Simulation summary

Crystal, Symmetry, Case, Method, Result
CdSb2, I4122, "(100) surface, ending in Sb over 2 Cd and, on the other side, ending in 2 Sb over Sb", r2SCAN+rVV10, averaged surface energy E_surf 0.52 J/m^2; directionally averaged mean tensile surface stress f 0.5 N/m
YV2Al20, Fd-3m, "neutral V vacancy, V-rich", r²SCAN, formation energy without structural relaxation 2.23 eV; change in net magnetisation 0.0 μB